Calculated properties

## MgO (magnesium oxide), N–Li defect pair (N_O–Li_Mg), charge +1, spin 1/2, about C1 symmetry, nucleus: O with 5 Mg at 2.02 to 2.07 Å and 1 Li at 2.30 Å, 2.73 Å from the atom with the most spin
HSE06 hybrid DFT results
remark: this charge is never the stable one
PAW-sphere p spin population of the atom: 0.020 electrons

## AlN (aluminum nitride), Sc–Li defect pair (Sc_Al–Li_Al), charge 0, spin 1, about Cs symmetry, nucleus: Li with 4 N at 1.91 to 2.16 Å, part of the defect, 2.15 Å from the atom with the most spin
HSE06 hybrid DFT results
PAW-sphere p spin population of the atom: 0.008 electrons

## zircon (ZrSiO4), Y–La defect pair (Y_Zr–La_Zr), charge 0, spin 1, about C1 symmetry, nucleus: O with 1 Si at 1.65 Å and 2 Zr at 2.18 to 2.30 Å, 2.27 Å from the atom with the most spin
HSE06 hybrid DFT results
remark: the defect's images may have set the spin's place
PAW-sphere p spin population of the atom: 0.264 electrons

## θ-alumina, Si–Mg defect pair (Si_Al–Mg_Al), charge +1, spin 1/2, on the Al site with 4 O at a mean 1.77 Å and the Al site with 6 O at a mean 1.93 Å, about C1 symmetry, nucleus: O with 2 Al at 1.83 to 1.96 Å and 1 Mg at 2.12 Å, with the most spin
HSE06 hybrid DFT results
remark: HSE06, which gave the structure, may spread the hole too far
PAW-sphere p spin population of the atom: 0.642 electrons

## baddeleyite-type hafnium oxide, vanadium on the Hf site, charge -1, spin 1, about C1 symmetry, nucleus: O with 3 Hf at 2.12 to 2.21 Å and 1 V at 2.18 Å, 2.18 Å from the atom with the most spin
HSE06 hybrid DFT results
PAW-sphere p spin population of the atom: -0.002 electrons

## bixbyite indium oxide (Ia-3, No. 206), P on the O site, charge +2, spin 1/2, about C1 symmetry, nucleus: O with 4 In at 2.13 to 2.24 Å, 3.55 Å from the atom with the most spin
HSE06 hybrid DFT results
remark: this charge is never the stable one
PAW-sphere p spin population of the atom: 0.026 electrons

## β-silicon nitride, Rh on the Si site, charge -2, spin 3/2, about Cs symmetry, nucleus: N with 3 Si at 1.71 to 1.74 Å, 4.53 Å from the atom with the most spin
HSE06 hybrid DFT results
PAW-sphere p spin population of the atom: 0.007 electrons

## monoclinic gallium oxide, S on the O site, charge +1, spin 1/2, on the O site with 3 Ga at a mean 1.91 Å, about C1 symmetry, nucleus: O with 3 Ga at 1.87 to 2.06 Å, 2.54 Å from the atom with the most spin
HSE06 hybrid DFT results
remark: this charge is never the stable one
PAW-sphere p spin population of the atom: 0.224 electrons

## α-quartz SiO2 (P3221), As on Si's site next to Ga on Si's site, charge +1, spin 1/2, about C1 symmetry, nucleus: O with 2 Si at 1.59 to 1.64 Å, 2.54 Å from the atom with the most spin
HSE06 hybrid DFT results
remark: HSE06, which gave the structure, may spread the hole too far
PAW-sphere p spin population of the atom: 0.052 electrons

## monoclinic zirconia, Si–Ge defect pair (Si_Zr–Ge_Zr), charge -1, spin 1/2, about C1 symmetry, nucleus: O with 3 Zr at 2.12 to 2.19 Å, 2.57 Å from the atom with the most spin
HSE06 hybrid DFT results
remark: this charge is never the stable one
PAW-sphere p spin population of the atom: 0.065 electrons

## HfZrO4 (HZO) (Pc, No. 7), La–Ga defect pair (La_Zr–Ga_Hf), polar orthorhombic phase, Hf and Zr in alternate (001) planes, charge -1, spin 1/2, about C1 symmetry, nucleus: O with 2 Zr at 2.04 to 2.17 Å and 1 Hf at 2.13 Å, 2.58 Å from the atom with the most spin
HSE06 hybrid DFT results
remark: this charge is never the stable one
PAW-sphere p spin population of the atom: 0.034 electrons

## hafnon (hafnium silicate), H–Ti defect pair (H_i–Ti_Hf), charge 0, spin 1/2, about C1 symmetry, nucleus: O with 1 Si at 1.61 Å, 1 Ti at 2.09 Å and 1 Hf at 2.21 Å, 2.09 Å from the atom with the most spin
HSE06 hybrid DFT results
PAW-sphere p spin population of the atom: 0.004 electrons

## hexagonal lanthanum oxide, Zn on the La site, charge +2, spin 3/2, about C3v symmetry, nucleus: O with 4 La at 2.29 to 2.47 Å, 4.93 Å from the atom with the most spin, mean of 3 alike
HSE06 hybrid DFT results
remark: a lower, rearranged state exists; the ground state is unsure
PAW-sphere p spin population of the atom: 0.017 electrons

## rutile GeO2 (P42/mnm), As on Ge's site next to F on O's site, charge +1, spin 1/2, about Cs symmetry, nucleus: O with 2 Ge at 1.88 to 1.89 Å and 1 As at 1.93 Å, 1.93 Å from the atom with the most spin, mean of 2 alike
HSE06 hybrid DFT results
remark: this charge is never the stable one
PAW-sphere p spin population of the atom: 0.076 electrons

## cubic yttrium oxide, N–F defect pair (N_O–F_O), charge +1, spin 1/2, about C1 symmetry, nucleus: N with 4 Y at 2.31 to 2.48 Å, part of the defect and with the most spin
HSE06 hybrid DFT results
PAW-sphere p spin population of the atom: 0.516 electrons

## InP (indium phosphide), H–O defect pair (H_i–O_P), charge +1, spin 1/2, about C3v symmetry, nucleus: O with 1 H at 0.99 Å and 3 In at 2.39 to 2.41 Å, part of the defect, 0.99 Å from the atom with the most spin
HSE06 hybrid DFT results
remark: this charge is never the stable one
PAW-sphere p spin population of the atom: 0.037 electrons

## h-boron nitride (P63/mmc, No. 194), vacancy–O defect pair (V_B–O_N), at the measured lattice, charge 0, spin 1, about C2v symmetry, nucleus: O with 2 B at 1.38 Å, part of the defect, 2.76 Å from the atom with the most spin
HSE06 hybrid DFT results
PAW-sphere p spin population of the atom: 0.032 electrons

## rutile titanium dioxide, Zn on the Ti site, charge -1, spin 1/2, about Cs symmetry, nucleus: Ti with 6 O at 1.83 to 2.09 Å, 2.09 Å from the atom with the most spin
HSE06 hybrid DFT results
remark: this charge is never the stable one
PAW-sphere p spin population of the atom: -0.003 electrons
integrated d spin density inside the atomic PAW sphere: -0.017 electrons

## tetragonal SrTiO3 (I4/mcm), Pt on Ti's site, charge -1, spin 1/2, about C1 symmetry, nucleus: O with 1 Ti at 1.81 Å, 1 Pt at 2.17 Å and 3 Sr at 2.53 to 2.91 Å, 2.17 Å from the atom with the most spin
HSE06 hybrid DFT results
remark: some of the distortion may be the host's own
PAW-sphere p spin population of the atom: 0.086 electrons

## GaAs (gallium arsenide), Se–N defect pair (Se_As–N_As), charge 0, spin 1/2, about Cs symmetry, nucleus: N with 4 Ga at 2.04 to 2.07 Å, part of the defect, 2.04 Å from the atom with the most spin
HSE06 hybrid DFT results
remark: this charge is never the stable one; the cell is far too small for this state
PAW-sphere p spin population of the atom: 0.001 electrons

## rutile tin dioxide (P42/mnm, No. 136), N–In defect pair (N_O–In_Sn), charge +3, spin 1/2, about C1 symmetry, nucleus: O with 1 N at 1.34 Å and 2 Sn at 2.16 to 2.35 Å, 1.34 Å from the atom with the most spin
HSE06 hybrid DFT results
PAW-sphere p spin population of the atom: 0.160 electrons

## GaN (gallium nitride), Os on the Ga site, charge +2, spin 1/2, about Cs symmetry, nucleus: N with 1 Os at 1.88 Å and 3 Ga at 2.02 to 2.06 Å, 1.88 Å from the atom with the most spin, mean of 2 alike
HSE06 hybrid DFT results
PAW-sphere p spin population of the atom: 0.038 electrons